{"formula": "Ca₂RuH₆", "sg": "Fm3̄m", "xc": "DFT (PBEsol)", "formation enthalpy [eV/atom]": -0.7}
{"formula": "Sc₂SbSe", "sg": "R3̄m", "xc": "MACE-MPA-0 (machine-learned potential)", "remark": "without LO-TO splitting", "top zone-centre optical mode [cm^-1]": 182}